Computed values

- ordered Hf0.5Zr0.5O2 (Pc, monoclinic), Y_Zr–La_Zr complex, polar orthorhombic phase, Hf and Zr in alternate (001) planes, charge -1, spin 1/2, about C1 symmetry, nucleus: Zr with 7 O at 2.05 to 2.21 Å, 3.11 Å from the atom with the most spin: hybrid DFT (HSE06) (remark: this charge is never the stable one) ⁹¹Zr quadrupole coupling constant C_Q 12.4 MHz, EFG asymmetry parameter η 0.88, N↑ − N↓ in the atom's Voronoi cell -0.006 electrons, s-projected spin magnetization within the atom's PAW sphere -0.001 electrons, d-projected spin magnetization within the atom's PAW sphere -0.004 electrons
- monoclinic zirconia (P2_1/c, monoclinic), Bi_Zr center, charge 0, spin 1/2, about C1 symmetry, nucleus: Zr with 7 O at 2.05 to 2.28 Å, 3.95 Å from the atom with the most spin: hybrid DFT (HSE06) (remark: this charge is never the stable one) ⁹¹Zr quadrupole coupling constant C_Q -23.5 MHz, EFG asymmetry parameter η 0.40, N↑ − N↓ in the atom's Voronoi cell 0.006 electrons, s-projected spin magnetization within the atom's PAW sphere 0.001 electrons, p-orbital spin population in the atom's PAW sphere 0.001 electrons, d-projected spin magnetization within the atom's PAW sphere 0.005 electrons